Computed values

Formula & Symmetry & Case & Method & εzz (z normal to the (0001) plane) [%] \\
\hline
ordered W0.75Mo0.25S2 & No. 187 & -2.25% biaxial strain parallel to (0001) & PBE+D3(BJ) & 0.762 \\